Q: What does r²SCAN+rVV10 give for the band of the torsion of OH bonded to Ge (mixed with the Ge-O stretch of OH bonded to Ge; the higher in wavenumber of 2 such; one mode per cell) at the reacting site after the step Ge-O-H* + Hf(NMe2)4 → Ge-O-Hf(NMe2)3* + HNMe2 (earlier: GeCl4 binds at O-H and loses Cl as HCl, then H2O replaces the grafted group's Cl with OH, releasing HCl (three times)) on alpha-cristobalite SiO2 (101) surface carrying 4.9 × 10¹⁴ single silanols/cm² (1.6 nm² per periodic cell) (remark: not checked against measurements; the product may have lower forms)?
A: The surface-normal component of the infrared intensity per cell is 1.0 km/mol.